DFT results

CuTiGe [Pnma, no. 62] by DFT-r2SCAN => density ρ 7.09 g/cc, formation energy ΔE_cp relative to the most competing phases 22 meV per atom, cohesion energy 4.61 eV per atom, DOS at E_F 0.59 per eV per atom
GaCoGd [Pnma, no. 62] by DFT-r2SCAN => density ρ 8.60 g/cc, formation energy ΔE_cp relative to the most competing phases 117 meV per atom, cohesion energy 4.21 eV per atom, DOS at E_F 0.64 per eV per atom
Sn2AcBr7 [C2/c, no. 15] by r2SCAN+rVV10 => density ρ 4.99 g/cc, formation energy ΔE_cp relative to the most competing phases 57 meV per atom, cohesion energy 3.51 eV per atom
elpasolite LaNaCs2F6 by DFT-r2SCAN => density ρ 4.54 g/cc, cohesion energy 4.70 eV per atom